Computed values

iron (I4/mmm), under +3% of biaxial strain in the (001) plane by DFT-PBE → electronic density of states near the Fermi level (within about 0.4 eV) 0.974 states/eV per atom, spin polarization near E_F 22.93 %, maximum site-projected spin moment 2.235 μ_B; vs experimental value: unstrained Fe (γ, Fm-3m): ordered moment 0.7 μB (for Fe, neutron diffraction)
ordered LiFeP0.5As0.5 (P4mm), neutral V_As, 24-atom cell by DFT-PBEsol → electronic density of states near the Fermi level (within about 0.4 eV) 0.536 states/eV per atom, spin polarization near E_F -23.74 %, net spin magnetic moment per cell 5.483 μ_B, maximum site-projected spin moment 1.761 μ_B
molybdenum diphosphide (C2/m) by LAK → electronic density of states near the Fermi level (within about 0.4 eV) 0.233 states/eV per atom
Sr2SbVO6 (Amm2) by DFT-PBE → electronic density of states near the Fermi level (within about 0.4 eV) 0.235 states/eV per atom, spin polarization near E_F 72.22 %, maximum site-projected spin moment 0.703 μ_B
Si2CGe (R3m) by DFT-PBE → electronic density of states near the Fermi level (within about 0.4 eV) 0.193 states/eV per atom
SnSi5C4Ge2 (P1), neutral Sn-on-Si antisite (site 1 of 5), 24-atom cell by DFT-PBEsol → electronic density of states near the Fermi level (within about 0.4 eV) 0.198 states/eV per atom
ZrTiMoSi6 (P2), Y_Zr, 1 in 4 by DFT-PBEsol → electronic density of states near the Fermi level (within about 0.4 eV) 0.321 states/eV per atom
ordered Ge0.5Si4.5C2 (Cm), neutral V_Si (site 5 of 9), 42-atom cell by DFT-r2SCAN → electronic density of states near the Fermi level (within about 0.4 eV) 0.152 states/eV per atom
RbCd4As3 (R-3m) by DFT-PBE → electronic density of states near the Fermi level (within about 0.4 eV) 0.076 states/eV per atom
SnCuO2 (P4mm), neutral Sn_Cu, 32-atom cell by optB88-vdW → electronic density of states near the Fermi level (within about 0.4 eV) 0.348 states/eV per atom
TaWN2 (P3m1), under +0.8% of biaxial strain in the (0001) plane by PW91 → electronic density of states near the Fermi level (within about 0.4 eV) 0.588 states/eV per atom
GaSiGe2 (P1), neutral V_Ga (next to 3 Ga, 4 Ge and 3 Si), 32-atom cell by DFT (LDA) → electronic density of states near the Fermi level (within about 0.4 eV) 0.380 states/eV per atom
B2 NiAl (Pm-3m) by DFT-PBE → electronic density of states near the Fermi level (within about 0.4 eV) 0.433 states/eV per atom
Ga6PNAs3Sb (Cm) by DFT (LDA) → electronic density of states near the Fermi level (within about 0.4 eV) 0.090 states/eV per atom
V2Mn (P-3m1) by DFT-PBEsol → electronic density of states near the Fermi level (within about 0.4 eV) 0.818 states/eV per atom
CuPt-type GaAs0.5Sb0.5, Si_As, 1 in 7 by DFT-r2SCAN → electronic density of states near the Fermi level (within about 0.4 eV) 0.124 states/eV per atom